1. gaseous BiMe3⁺, doublet, cation of: trimethylbismuth: ωB97X-D3(BJ) zero-point energy 2.955 eV